formula & case & theory & remark & result \\
\hline
the reaction Ru(cymene)(chd)* + O* → Ru(cyclo[CH2CHCHCHCHCH])(cymene)* + OH* on Ru(0001) & chd: 1,3-cyclohexadiene, cymene: p-cymene & harmonic transition-state theory on r2SCAN+rVV10//rev-vdW-DF2 & the same calculation in rev-vdW-DF2 missed its lab check on barriers; an adsorbate's ring lies on the surface, and has nearly left its metal & log10 of the reverse reaction rate per site in s⁻¹ at unit coverages and 300 °C -23.8 \\
Ge(100)(2×1) with two H atoms per dimer (one on each Ge) & etch step (*Ge)2Ge(OH)2 + H2O(g) + NH3(g) → (*Ge)Ge(OH)3 + *GeH + NH3(g) (H2O breaking the Ge-Ge back bond, with NH3 as the proton's relay; once the site has reacted with 1 H2O), 1.28 nm² slab model & r2SCAN+rVV10 & this method missed its lab check on barriers; a barrierless path may exist; a higher saddle may lie on the way; the saddle covers only a later part of the step; the saddle covers only part of the step & reverse barrier from the adsorbed products 0.86 eV \\